Within MACE-MPA-0 (machine-learned potential), Zr3GeO8 in C2/m is found to have a shear modulus (Hill average) of 85.25 GPa, a Young's modulus (Hill average) of 221.3 GPa, a Poisson's ratio (Hill average) of 0.298, a longitudinal speed of sound in a polycrystal of 7.473 km/s, a transverse speed of sound in a polycrystal of 4.010 km/s and an elastic Debye temperature of 576.3 K.